First-principles data

[r2SCAN+rVV10] α-cristobalite SiO2(101) with 4.9 single silanols per nm², band of the rock of CH3 bonded to N (the 3rd highest in wavenumber of 4 such; 5 modes per cell) at the reacting site after the step O-SiMe3* + SiH(NMe2)3 → O-SiH(NMe2)2* + SiMe3(NMe2) (earlier: SiMe3(NMe2) binds at O-H and loses NMe2 as HNMe2), 1.6 nm² cell (remark: not checked against measurements; the product may have lower forms): IR intensity per cell with the field normal to the surface = 120 km/mol
[rev-vdW-DF2] Si(100)-(2×1), with one NH2 and one H on each dimer, and every NH2 on the same side of the row, band of the Mo-Cl stretch of Cl bonded to Mo (mixed with the wag of NH2 bonded to Si; motion of the slab's own bonds; 2 modes per cell) at the reacting site after the step N-H* + MoO2Cl2 → N-MoO2Cl* + HCl, 1.2 nm² cell (remark: not checked against measurements; the product may have lower forms): IR intensity per cell with the field normal to the surface = 29 km/mol
[GGA-PBEsol] InGaZnO4 (amorphous, surface OH: 6.9 nm⁻²), band of the antisymmetric deformation of CH3 bonded to C (6 modes per cell) at the reacting site after the step O-H* + Si(OEt)4 → O-Si(OEt)3* + EtOH, 1.2 nm² cell (remark: not checked against measurements; one small patch, and a learned potential made the glass; the product may have lower forms): IR intensity per cell with the field normal to the surface = 7.7 km/mol
[rev-vdW-DF2] clean (110) surface of molybdenum, band of the bend of NH bonded to two Mo and N (the higher in wavenumber of 2 such; one mode per cell) at the reacting site after the step N2H4 → NHNH2* + H* (N2H4 dissociates at a bond to H), 1.1 nm² cell (remark: not checked against measurements; the product may have lower forms): IR intensity per cell with the field normal to the surface = 0.0 km/mol
[rev-vdW-DF2] (2×2)-O/Ir(111), 0.25 ML in fcc hollow sites, band of the Ir-C stretch of CH2 bonded to C and Ir (one mode per cell) at the reacting site after the step Ru(EtCp)2 → C14H17Ru* + H* (Ru(EtCp)2 dissociates at a C-H bond of an ethyl's CH3), 1.0 nm² cell (remark: not checked against measurements; the product may have lower forms): IR intensity per cell with the field normal to the surface = 0.1 km/mol
[GGA-PBEsol] (0001) surface of β-Si3N4 bearing 6.0 NH2 and 6.0 NH per square nanometer, band of the scissor of NH2 bonded to Hf (2 modes per cell) at the reacting site after the step N-Hf(NH2)(NMe2)2* + NH3 → N-Hf(NH2)2(NMe2)* + HNMe2 (earlier: Hf(NMe2)4 binds at N-H and loses NMe2 as HNMe2, then NH3 replaces the grafted group's NMe2 with NH2, releasing HNMe2), 1.5 nm² cell (remark: not checked against measurements; another conformer than in r2SCAN+rVV10; the product may have lower forms): IR intensity per cell with the field normal to the surface = 29 km/mol